Simulation summary

Formula	Symmetry	Case	Theory	Remark	Result
chalcopyrite BeSiAs2	I-42d	interstitial Si	r2SCAN with HSE06 band edges	-	ZPL position for electron capture by a center of charge +1 0.93 eV; Franck-Condon shift dFC for capture of an electron by a center of charge +1 0.72 eV
monoclinic FeO10P2Ti2 (1 0 0) surface	P2_1/c, #14	terminated by a half layer of Fe over O, from the bulk band edges	HSE06	-	EA 4.22 eV
(SbxIn1−x)2S3 (x = 0.9375)	Pnma, #62	substitutionally disordered alloy	HSE06	-	calculated band-gap energy 1.84 eV
orthorhombic GaLaOS2 (0 1 0) surface	Pbcm, #57	terminated by S over La, from the bulk band edges	r2SCAN	-	ionization energy 6.02 eV
rhombohedral Li4Nb3O12Ta	R3, #146	neutral oxygen vacancy (VO), 9b position, fractional coordinates (0.01, 0.63, 0.22), oxygen-rich conditions	r2SCAN	-	energy of formation with atoms fixed at their unrelaxed positions 6.65 eV; change in net magnetisation 0.0 Bohr magnetons
K2NiF4-type CdCl4Rb2	-	cadmium-site lithium (LiCd)	DD-RSH-CAM	further charges may be stable	(+1/0) CTL above the VBM 1.81 eV; (+1/0) CTL below the CBM 5.17 eV; (0/-1) CTL above the VBM 2.08 eV; (0/-1) CTL below the CBM 4.91 eV
baddeleyite (O2Zr)	-	magnesium-nitrogen pair (MgZr–NO)	HSE06	Mg_Zr–N_O(+5) has rearranged away from the named sites; Mg_Zr–N_O(+5) may not be converged	complex binding energy (energy cost of separating the pair) for Mg_Zr× + N_O••••• -> (Mg_Zr-N_O)••••• 3.12 eV
Sr3Al3TaSi2O14	P321	neutral O vacancy, site 2d at 1/3 2/3 0.79, O-rich	r2SCAN	-	ΔEf 5.90 eV